{"formula": "LaRuSi3", "sg": "I4mm", "case": "r2SCAN structure", "xc": "r2SCAN with spin–orbit coupling + Boltzmann transport with a constant mean free path", "remark": "the same calculation in r2SCAN missed its lab check", "normal Hall coefficient at 295 K (low field along a, negative for n-type conduction) [×10⁻¹⁰ m³/C]": 1.20, "weak-field ordinary Hall constant at 295 K for a c-axis field (positive if hole-like) [×10⁻¹⁰ m³/C]": 1.68, "orientationally averaged weak-field ordinary Hall coefficient at 295 K [×10⁻¹⁰ m³/C]": 1.36}